Q: What does HSE06 hybrid DFT give for Si-vacancy-assisted migration of Si-site Se in 4H-CSi (space group P6₃mc) (path: the lowest for long-range travel within one plane, charge +1) (remark: not checked against measurements)?
A: The migration barrier is 6.56 eV.

Task: estimate the RPBE//rev-vdW-DF2 result for cleavage of Ti(C₂H₄)I₃* into TiI₃* and C₂H₄* on γ-TiAl(110) terminated by Al (remark: this method puts whole depositions too far uphill).
Answer: reaction energy (each species adsorbed separately) 0.44 eV